{"compound": "hexagonal Hf₂CSb", "space_group": "No. 194", "method": "r2SCAN meta-GGA", "heat of formation [eV per atom]": -0.84}
{"compound": "Li3NbO4", "space_group": "I-43m", "system": "(100) surface", "method": "r2SCAN meta-GGA", "ionisation energy [eV]": 6.17}
{"compound": "orthorhombic CaCrO₄·H₂O", "space_group": "No. 61", "method": "r2SCAN meta-GGA", "magnetization M [Bohr magnetons per atom]": 0.00}
{"compound": "Rb2S2", "space_group": "P-62m", "method": "evGW0 from r²SCAN", "minimum direct band gap (evGW0) [eV]": 4.61}
{"compound": "tetragonal Be₇ZnSn₈Sb₁₆ (beryllium zinc tin antimonide)", "space_group": "No. 82", "method": "HSEsol", "heat of formation [eV per atom]": -0.04}
{"compound": "C49-TiSi₂", "system": "sulfur at an interstitial site", "method": "r2SCAN meta-GGA", "effective volume of one added sulfur atom [Å^3]": 26.5, "change in total cell magnetisation on addition of one sulfur atom [μB]": 0.00}
{"compound": "BGO (Bi₄Ge₃O₁₂)", "experiment": "band gap = 4.1 eV (eulytite, 298 K, approximate value)", "method": "HSE06 with spin-orbit coupling", "calculated electronic band gap [eV]": 4.54}
{"compound": "PbHo2Te4", "space_group": "P2/m", "method": "r2SCAN meta-GGA", "remark": "4f moments left out", "magnetization M [Bohr magnetons per atom]": 0.00}
{"compound": "beta-Ti₃Au", "method": "r2SCAN meta-GGA", "remark": "the magnetic order is undecided", "largest atomic magnetic moment [μB]": 0.29, "magnetic polarization J [T]": 0.00, "magnitude of the spin polarization at the Fermi level [%]": 0.00, "magnetic energy difference ΔE = E_other − EFM (lowest-energy other order) [meV per magnetic atom]": -5}
{"compound": "orthorhombic intermetallic Mg₂Rh₃In", "space_group": "No. 65", "method": "RPBE", "DFT (RPBE) adsorption energy for O* [eV]": 0.00, "*CO adsorption energy ΔE from RPBE [eV]": -2.16, "RPBE adsorption energy difference ΔE_O − ΔE_CO [eV]": 2.157}
{"compound": "NbW4", "space_group": "C2/m", "system": "(40-1) surface", "method": "r2SCAN meta-GGA", "surface energy γ [J/m²]": 3.28}
{"compound": "orthorhombic Mg₂CdS₃ (magnesium cadmium sulfide)", "space_group": "No. 43", "method": "HSE06 hybrid DFT", "calculated minimum vertical gap between the valence and conduction bands [eV]": 3.61, "calculated band gap in the presence of spin-orbit coupling [eV]": 3.59}